First-principles data

compound, symmetry, case, functional, density of states N(E) averaged over approximately E_F ± 0.4 eV [states/eV per atom], strain-induced change in total energy [meV atom⁻¹], average of the two in-plane principal stresses (tension taken as positive) [GPa]
Co3 Ni1 Si8, "Pm-3m, #221", (110) in-plane biaxial strain of -4.5%, r2SCAN+rVV10, 0.245, 65.25, -20.66